Calculated properties

CdAlCl4 (space group P-1) by r2SCAN+rVV10 => square root of the a-axis mean-square displacement of Cd at 298 K 0.221 angstrom, root mean square displacement (RMSD) of Cd along the crystallographic b axis at 298 K 0.216 angstrom, rms displacement of Cd along c at 298 K 0.165 angstrom, square root of the a-axis mean-square displacement of Al at 298 K 0.156 angstrom, root mean square displacement (RMSD) of Al along the crystallographic b axis at 298 K 0.156 angstrom, rms displacement of Al along c at 298 K 0.167 angstrom
Mn1 S3 Zn2 (space group Cc) by r2SCAN meta-GGA => square root of the a-axis mean-square displacement of S at 298 K 0.097 angstrom, root mean square displacement (RMSD) of S along the crystallographic b axis at 298 K 0.096 angstrom, rms displacement of S along c at 298 K 0.097 angstrom